Relaxed structures from a DFT study of RhCl3 adsorbed on Si-terminated MnP-type RhSi(011) (axes b < a < c) precovered with 7.6 CH3 per nm²

They can include metastable forms and reference structures, such as a clean host or a free molecule. Learned potentials proposed many of the starting structures, and made any amorphous part.

A slab (C12H36Rh48Si48), relaxed in rev-vdW-DF2 with the first 48 atoms held:
144
Lattice="13.2151 0 0 -5.5688 11.9845 0 0 0 25" pbc="T T F"
Si 12.645 1.027 6
Si 5.431 1.414 6
Si 7.949 4.023 6
Si 0.735 4.41 6
Si 3.253 7.019 6
Si 9.255 7.406 6
Si -1.443 10.016 6
Si 4.559 10.403 6
Rh 10.353 0.718 6.726
Rh 1.421 2.201 6.726
Rh 5.657 3.714 6.726
Rh 9.94 5.197 6.726
Rh 0.961 6.71 6.726
Rh 5.244 8.194 6.726
Rh -3.735 9.707 6.726
Rh 0.548 11.19 6.726
Rh 3.475 0.243 6.992
Rh 7.711 1.756 6.992
Rh -1.221 3.239 6.992
Rh 3.015 4.752 6.992
Rh 7.298 6.235 6.992
Rh -1.681 7.748 6.992
Rh 2.602 9.231 6.992
Rh 6.838 10.744 6.992
Si 3.701 2.543 7.718
Si 9.702 2.93 7.718
Si -0.995 5.539 7.718
Si 5.006 5.926 7.718
Si 7.524 8.535 7.718
Si 0.31 8.922 7.718
Si 2.828 11.531 7.718
Si -4.386 11.918 7.718
Si 0.161 2.173 8.795
Si 6.162 2.559 8.795
Si 8.68 5.169 8.795
Si 1.466 5.556 8.795
Si 3.984 8.165 8.795
Si -3.23 8.552 8.795
Si -0.712 11.161 8.795
Si 5.289 11.548 8.795
Rh 6.848 0.35 9.521
Rh 11.084 1.863 9.521
Rh 2.152 3.346 9.521
Rh 6.388 4.859 9.521
Rh -2.544 6.343 9.521
Rh 1.692 7.856 9.521
Rh 5.975 9.339 9.521
Rh -3.004 10.852 9.521
Rh 8.439 2.915 9.701
Rh -0.495 4.377 9.747
Rh 3.74 5.928 9.723
Rh -0.958 8.912 9.747
Rh 4.223 1.387 9.765
Rh 8.043 7.378 9.761
Rh 3.348 10.372 9.753
Rh 7.555 11.896 9.758
Si 1.934 1.048 10.445
Si 4.404 3.718 10.414
Si 9.113 0.712 10.46
Si 10.448 4.067 10.49
Si -0.294 6.721 10.47
Si 5.757 7.082 10.475
Si 8.235 9.703 10.486
Si 1.071 10.065 10.488
Si 11.615 0.814 11.648
Si 0.868 3.453 11.592
Si 6.992 3.723 11.581
Si 4.792 9.384 11.638
Si 5.686 0.388 11.69
Si 9.489 6.404 11.651
Si 2.208 6.798 11.68
Si -2.453 9.821 11.661
Rh 7.702 1.554 12.162
Rh 2.944 4.575 12.196
Rh 7.185 6.049 12.274
Rh -1.791 7.623 12.336
Rh 2.513 9.075 12.338
Rh 6.734 10.598 12.346
Rh 3.391 0.107 12.374
Rh 0.713 1.112 12.415
Rh 4.987 2.62 12.407
Rh -1.337 3.073 12.382
Rh 9.215 4.113 12.433
Rh 0.223 5.603 12.403
Rh 4.529 7.115 12.443
Rh 8.784 8.604 12.43
Rh -0.152 10.084 12.43
Rh 4.11 11.583 12.418
Si 2.673 2.349 12.896
Si 5.177 4.913 12.898
Si 9.814 1.923 13.324
Si -2.035 5.306 13.312
Si 0.514 7.872 13.302
Si 6.552 8.259 13.306
Si -4.206 10.914 13.318
Si 1.832 11.317 13.293
H 8.191 4.348 14.323
C 7.58 5.282 14.29
C -2.371 8.24 14.317
C 3.259 8.742 14.336
C 6.021 11.189 14.302
C 4.045 0.186 14.438
C -0.477 2.782 14.353
H 4.922 11.097 14.448
H 11.862 0.24 14.521
H 4.934 0.823 14.51
H -0.001 1.786 14.489
H 0.305 3.533 14.536
H 3.515 7.683 14.544
H -3.454 8.095 14.521
H -2.138 9.298 14.466
H 4.146 9.351 14.511
H 8.113 6.063 14.837
H -1.265 11.166 14.801
H 6.674 5.01 14.865
H 6.479 10.537 15.047
H 3.255 0.606 15.072
H -1.254 2.863 15.114
H -1.826 7.655 15.058
H 2.488 9.032 15.051
C 9.628 1.81 15.226
C -2.329 5.264 15.198
C 0.667 7.495 15.167
C 6.416 8.076 15.21
C -4.196 10.839 15.229
C 1.641 11.428 15.19
H 8.587 2.097 15.441
H 1.622 6.99 15.365
H 5.958 7.104 15.438
H 6.884 0.453 15.475
H 10.4 4.319 15.459
H 10.222 6.072 15.527
H -0.131 6.81 15.471
H 9.776 0.784 15.587
H 8.362 10.034 15.58
H -3.2 10.664 15.648
H 0.902 10.705 15.566
H -4.571 11.791 15.637
H 7.418 8.092 15.67
H 5.807 8.847 15.696
H 2.602 11.23 15.687
H 10.287 2.462 15.811
H -1.392 5.329 15.772
H 0.609 8.392 15.804
